With HSE06+D3, we obtain for Se5S3 [P1] (at 6 GPa) a longest S–neighbour distance in the first coordination sphere of 2.269 Å and a relative change in volume ΔV/V_0 of -27.10 %. Calculations on AlIn3P3Sb [R3m] with DFT-PBEsol yield an orientationally averaged effective hole mass (harmonic average) of 0.145 m0, a shear modulus (VRH average) of 30.34 GPa, a polycrystalline Young's modulus (Hill) of 78.43 GPa, a C11 of 108.0 GPa, a C12 of 41.68 GPa and a C13 of 37.38 GPa. Calculations on Ge6TaZr2 [C222] with r2SCAN+SOC yield a calculated band gap of 0.00 eV. Calculations on As5Ga4In [Imm2] with DFT-r2SCAN yield an orientationally averaged effective hole mass (harmonic average) of 0.105 m0. With DFT-HSE06, we obtain for SrCo2As2 [I4/mmm] (remark: doubtful: it relaxed to a cell whose proportions differ from the given one's by over 8%) a net magnetic moment μ of 0.41 Bohr magnetons per atom. With DFT-HSE06, we obtain for Ag2InGaSeTe3 [P1] a calculated band gap of 1.09 eV. With DFT-PBEsol, we obtain for Al2As6GaIn3 [P3m1] a formation energy from the elements of -0.27 eV/atom. With MACE-MPA-0 (machine-learned potential), we obtain for C2SiTi [P-4m2] (-1% uniaxial strain parallel to [001]) an E(ε) − E(0) of 0.534 meV per atom and a uniaxial stress (tension positive) of -1.447 GPa.